Calculations on CuBiO3 [P21/c] with DFT-HSE06 yield a mean atomic volume of 14 Å^3/atom. Experimentally, bulk Al2O3 (θ, C2/m) has a band gap of 7.4 eV. With revTPSS, we obtain for the θ-Al2O3(001) surface [C2/m] (t_film = 10.9 Å) a calculated bandgap energy of 3.0 eV. Calculations on the SrYO(001) surface [C2/m] (t_film = 7.8 Å) with HISS (remark: doubtful: it includes the strain energy of another functional's geometry) yield a specific surface energy of 0.6 J/m². With HSEsol, we obtain for Ag5F4Br [I4/m] a calculated bandgap energy of 1.4 eV. Calculations on the ordered Cd0.6Zn0.4Se0.2Te0.8(100) surface [I-4m2] (t_film = 6.6 Å) with DFT-PBEsol yield a specific surface energy of 0.3 J/m². Calculations on a neutral Cl_{i} center in Na3LuCl6 [R-3] (30-site supercell) with DFT-r2SCAN yield a greatest distance moved by any host atom of 1.927 Å. Calculations on P substituting for Se (site 3 of 8) in Zr2SnPtSe8 [P3m1] (1 in 32) with r²SCAN+D3(BJ) yield a unit-cell parameter a of 3.777 Å, a c of 23.56 Å, an average bond length at the dopant site (3 nearest neighbors) of 2.545 Å and a volume change per atom of -1.433 %. Calculations on the (100) surface of AgAl [P4/mmm] (4.3 Å film) with EAM (force field) yield a specific surface energy of 1.1 J/m². With HSE12s, we obtain for Cd2HgTe3 [C2] a calculated widest band gap in the vicinity of the Fermi level of 1.284 eV and a calculated HOMO-LUMO energy gap ΔEHL of 1.284 eV. With DFT (LDA), we obtain for the AgCuAu2Sn2(010) surface [Cmme] (t_film = 6.6 Å) a calculated bandgap energy of 0.0 eV. Calculations on a Sb_{Te} center (site 3 of 3) in HfSnS2Te2 [Cm] (substitution level 1/12) with DFT-HSE06 (remark: doubtful: the average over energy may be far from the value at the Fermi level itself, and can even change the other way) yield an electronic DOS in a window of about ±0.4 eV centered on the Fermi energy of 0.161 states/eV per atom. With r²SCAN+rVV10, we obtain for the RuSn4(110) surface [Ccce] (t_film = 11.0 Å) (remark: doubtful: it includes the strain energy of another functional's geometry) a specific surface energy of 1.0 J/m².